With r²SCAN+rVV10, we obtain for a surface Ti atom (bonded to 5 O, and to F of the adsorbate; 0.4 Å below the adsorbate-free surface's top heavy atom; one of 2 alike) beside reacted XeF2 (split into Xe (with no bond to the surface) and 2 × F (on Ti)) on clean anatase TiO2(101) surface (coverage = 0.86/nm2) (remark: other products may be lower) a shortest Ti-O bond distance of 1.81 Å, a longest Ti–O bond length of 2.15 Å and a r(Ti_surf–F_ads) of 1.77 Å.